1. the gas-phase reaction Hf(CH3)2Cp2 + B(OH)(OSiH3)2 → Hf(OB(OSiH3)2)(CH3)2Cp + CpH, second reactant: a molecular model of boron's hydroxyl; surface modeled: silica: ωB97X-D3(BJ) first reactant's reacting Hf–C bond length 2.50 Å, Mayer bond index for the Hf-C bond that reacts in the first reactant 1.67, Hirshfeld partial charge on the Hf atom of the first reactant 0.53 e, second reactant's reacting H–O bond length 0.96 Å, Mayer bond index for the H-O bond that reacts in the second reactant 0.91
2. gaseous Hf(iPr)(OMe)3⁺, doublet, cation of: isopropyltrimethoxohafnium: ωB97X-D3(BJ) centre-to-ligand Hf–C distance 2.454 Å, centre-to-ligand Hf–O distance 1.889 Å, smallest C–Hf–O bond angle 105 deg, max. bond angle C-Hf-O 109 deg, smallest O–Hf–O valence angle 112 deg, maximum bond angle θ(O-Hf-O) 113 deg